Ga4BP5 (I-4m2) by DFT-PBEsol → hole effective mass (harmonic mean over directions) 0.228 m0, shear modulus (VRH average) 60.53 GPa, VRH-averaged elastic modulus E 150.1 GPa, elastic stiffness c11 182.1 GPa, elastic stiffness c12 35.86 GPa
Al2NP (P3m1, #156) by GAM → mean atomic volume 15.1 Å^3/atom
CdGa2Hf (C2/m, #12) by DFT-PBEsol → computed band gap Eg 0.00 eV
N6NbV2Zr3 (P3m1, #156) by DFT-HSE06 (remark: doubtful: it includes the strain energy of another functional's geometry) → formation energy -1.37 eV atom⁻¹